DFT results

Within r²SCAN, MgNi4Al3 [R-3m] is found to have an interband imaginary permittivity ε″ at 3 eV of 9.7 and an interband imaginary permittivity ε″ at 5 eV of 7.9.
AmCuCs₂Br₆ [No. 225] was studied in r2SCAN+rVV10, where its interband imaginary permittivity ε″ at 0.5 eV equals 5.0, its interband imaginary permittivity ε″ at 0.75 eV equals 3.5, its interband imaginary permittivity ε″ at 1 eV equals 0.32, its interband imaginary permittivity ε″ at 1.25 eV equals 0.13, its interband imaginary permittivity ε″ at 1.5 eV equals 0.12 and its interband imaginary permittivity ε″ at 2 eV equals 0.08.
BaGdO3 [R-3c] was studied in r²SCAN, where its interband imaginary permittivity ε″ at 0.5 eV equals 19, its interband imaginary permittivity ε″ at 0.75 eV equals 15, its interband imaginary permittivity ε″ at 1 eV equals 6.7, its interband imaginary permittivity ε″ at 1.25 eV equals 4.1, its interband imaginary permittivity ε″ at 1.5 eV equals 2.5 and its interband imaginary permittivity ε″ at 2 eV equals 1.3.
Within r2SCAN+rVV10, PtCoSe₄ [No. 12] is found to have an interband imaginary permittivity ε″ at 0.5 eV of 15, an interband imaginary permittivity ε″ at 0.75 eV of 23, an interband imaginary permittivity ε″ at 1 eV of 22, an interband imaginary permittivity ε″ at 1.25 eV of 22, an interband imaginary permittivity ε″ at 1.5 eV of 21 and an interband imaginary permittivity ε″ at 2 eV of 18.
Within r²SCAN, Al₂InRh₂NiHf₃ [No. 38] is found to have an interband imaginary permittivity ε″ at 3 eV of 17 and an interband imaginary permittivity ε″ at 5 eV of 11.
AlNiPt₂ [No. 139] was studied in r²SCAN, where its interband imaginary permittivity ε″ at 3 eV equals 13 and its interband imaginary permittivity ε″ at 5 eV equals 5.4.
Within r²SCAN, GaRu₂Sc₃ [No. 123] is found to have an interband imaginary permittivity ε″ at 3 eV of 14 and an interband imaginary permittivity ε″ at 5 eV of 12.
La4Pt2Au [I41/amd] was studied in r²SCAN, where its interband imaginary permittivity ε″ at 0.5 eV equals 66, its interband imaginary permittivity ε″ at 0.75 eV equals 50, its interband imaginary permittivity ε″ at 1 eV equals 47, its interband imaginary permittivity ε″ at 1.25 eV equals 35, its interband imaginary permittivity ε″ at 1.5 eV equals 28 and its interband imaginary permittivity ε″ at 2 eV equals 11.
CuPtPd₆ [No. 123] was studied in r²SCAN, where its interband imaginary permittivity ε″ at 3 eV equals 9.9 and its interband imaginary permittivity ε″ at 5 eV equals 5.0.
Within r²SCAN, Zn₃Au₄Cu₄ [No. 71] is found to have an interband imaginary permittivity ε″ at 0.5 eV of 81, an interband imaginary permittivity ε″ at 0.75 eV of 37, an interband imaginary permittivity ε″ at 1 eV of 16, an interband imaginary permittivity ε″ at 1.25 eV of 14, an interband imaginary permittivity ε″ at 1.5 eV of 6.7 and an interband imaginary permittivity ε″ at 2 eV of 4.7.
Pd₁₂WMg₃ [No. 123] was studied in r²SCAN, where its interband imaginary permittivity ε″ at 3 eV equals 17 and its interband imaginary permittivity ε″ at 5 eV equals 5.3.
Cu₄Bi₅S₁₀ [No. 12] was studied in r²SCAN, where its interband imaginary permittivity ε″ at 0.5 eV equals 5.1, its interband imaginary permittivity ε″ at 0.75 eV equals 2.0, its interband imaginary permittivity ε″ at 1 eV equals 1.2, its interband imaginary permittivity ε″ at 1.25 eV equals 0.84, its interband imaginary permittivity ε″ at 1.5 eV equals 2.1 and its interband imaginary permittivity ε″ at 2 eV equals 7.0.